At the r2SCAN meta-GGA level, tetragonal RhCo₂Nb in P4/mmm, No. 123 shows an electric field gradient Vzz at Nb of 0.45 ×10²¹ V/m², an EFG asymmetry (Nb) of 0.00, a Nb quadrupolar coupling constant CQ (absolute value) of 3.50 MHz, a Nb NQR frequency ν_NQR (highest line) of 0.583 MHz, an electric field gradient Vzz at Co of 4.30 ×10²¹ V/m² and an EFG asymmetry (Co) of 0.47.

At the HSE06 hybrid DFT level, triclinic C₄H₃₂Ca₃O₂₆P₂ in P1̄, No. 2 shows a calculated bandgap energy of 6.72 eV.

According to r2SCAN meta-GGA, MgZn3Al2 in C2/c has an imaginary part of the dielectric constant due to interband transitions at 3 eV of 8.0 and an imaginary part of the dielectric constant due to interband transitions at 5 eV of 1.3.

According to r2SCAN meta-GGA, LaMg9Ag3 in C2/m has a plasma energy ħω_p of 3.93 eV, a square root of the mean-square Fermi velocity of 5.15 ×10⁵ m/s, a ρλ of 18.2 ×10⁻¹⁶ Ω m², a minimum unscreened plasma frequency of 3.61 eV, a Drude plasma energy (maximum over directions) of 4.33 eV and a ρλ product along the best axis of 16.7 ×10⁻¹⁶ Ω m².

At the r²SCAN+U shifted to the HSE06 gap level, trigonal VZn₂Tl₃F₉ in P3̄m1, No. 164 shows a refractive index extrapolated to infinite wavelength of 1.81, an ε∞ of 3.29, a refractive index n (λ = 589 nm) of 1.85, a double refraction at long wavelengths of 0.000, an optical anisotropy Δn (589 nm) of 0.001 and a lowest photon energy with direct absorption coefficient α_dir ≥ 1 μm⁻¹ of 4.12 eV.

At the r2SCAN meta-GGA level, monoclinic RhSc₂Y₂ in C2/c, No. 15 shows an electric field gradient Vzz at Rh of 9.21 ×10²¹ V/m² and an EFG asymmetry (Rh) of 0.47.

According to r²SCAN+rVV10, cubic GaAgCs₂Cl₆ in Fm3̄m, No. 225 has a nearest-neighbour Ga–Cl distance of 2.39 Å, a nearest-neighbour Ag–Cl distance of 2.70 Å and a nearest-neighbour Cs–Cl distance of 3.60 Å.

At the r2SCAN meta-GGA level, tetragonal RhFe₂ in P4/mmm, No. 123 shows an optical dielectric constant (real part, 633 nm) of 7.2 and an ε2 at 633 nm of 26.

At the r2SCAN meta-GGA level, orthorhombic RhNiCoNb in Pmmm, No. 47 shows an electric field gradient Vzz at Rh of -5.15 ×10²¹ V/m² and an EFG asymmetry (Rh) of 0.50.

At the HSE06 hybrid DFT level, hexagonal NaK₂As in P6₃/mmc, No. 194 shows a calculated lowest direct bandgap of 0.80 eV and a calculated band gap in the presence of spin-orbit coupling of 0.73 eV.

According to r²SCAN+U, MnTiGeO6 in P42nm has a dE_g/dP of 23.3 meV/GPa, a calculated bandgap volume deformation potential αV of -5.56 eV, a calculated volume deformation potential of the minimum direct band gap of -6.23 eV, a slope of ln(magnetic moment) vs. ln(volume) of 0.50 and a B of 239 GPa.

According to r2SCAN meta-GGA, orthorhombic AgSr₂F₆ in Cmce, No. 64 has a magnetic moment on the silver atom of 0.58 Bohr magnetons.

At the r²SCAN+rVV10 level, monoclinic RbCsGeS₃ in C2/m, No. 12 shows an elastic constant C44 of 6.0 GPa, an elastic constant C55 of 13.4 GPa, an elastic constant C66 of 4.1 GPa, an elastic constant C15 of 7.8 GPa, an elastic constant C25 of -0.5 GPa and an elastic constant C35 of -2.5 GPa.

At the r²SCAN+rVV10 level, ErSCl in Pmmn (remark: 4f levels left out) shows an energy above the convex hull of 0.0 meV atom⁻¹ and a ρ of 5.05 g/cm3.

At the r2SCAN meta-GGA level, La3IrAu in P-1 shows a per-atom electron population of the occupied Au(5d) states of 9.6 and a centre of gravity of the occupied Au 5d states with respect to the Fermi energy of -4.87 eV.

At the r2SCAN meta-GGA level, tetragonal ordered Hf₀.₅Zr₀.₅Au₂ in P4/mmm, No. 123 shows an optical dielectric constant (real part, 633 nm) of 13 and an ε2 at 633 nm of 18.

At the r2SCAN meta-GGA level, orthorhombic In₃Ir₂Ca in Cmcm, No. 63 shows a plasma energy ħω_p of 3.63 eV, a square root of the mean-square Fermi velocity of 4.61 ×10⁵ m/s, a ρλ of 19.7 ×10⁻¹⁶ Ω m², a minimum unscreened plasma frequency of 3.16 eV, a Drude plasma energy (maximum over directions) of 4.04 eV and a ρλ product along the best axis of 16.5 ×10⁻¹⁶ Ω m².

At the r2SCAN meta-GGA level, Ba3Au4Al2 in C2/m shows a PDOS(EF) of barium 5d orbitals per eV per atom of Ba of 0.59, a PDOS(EF) of gold 5d orbitals per eV per atom of Au of 0.059 and a PDOS(EF) of aluminum 3p orbitals per eV per atom of Al of 0.63.

At the HSE06 hybrid DFT level, NaLuS2 in R-3m shows a calculated lowest direct bandgap of 4.34 eV and a calculated band gap in the presence of spin-orbit coupling of 3.23 eV.

According to r2SCAN meta-GGA, trigonal ordered Hf₁.₅Ti₀.₅InC in P3m1, No. 156 has a product of resistivity and electron mean free path along the least favourable axis of 75.9 ×10⁻¹⁶ Ω m².

At the r²SCAN + SOC level, Li5YO4 in P2/m shows a valence-band spin splitting of 0.00 meV, a valence-band spin-splitting coefficient α of 0.00 eV Å, a conduction-band spin splitting Δc of 0.00 meV and a conduction-band spin-splitting coefficient α of 0.00 eV Å.

According to r2SCAN meta-GGA, Sc8Al2Sn in C2/m has a product of resistivity and electron mean free path along the least favourable axis of 52.9 ×10⁻¹⁶ Ω m².

According to r2SCAN meta-GGA, La3Mg3IrIn2 in P-62m has a magnetic moment on the lanthanum atom of 0.04 Bohr magnetons.

At the r2SCAN meta-GGA level, Ta6W5Ga in Immm shows an imaginary part of the dielectric constant due to interband transitions at 3 eV of 18 and an imaginary part of the dielectric constant due to interband transitions at 5 eV of 18.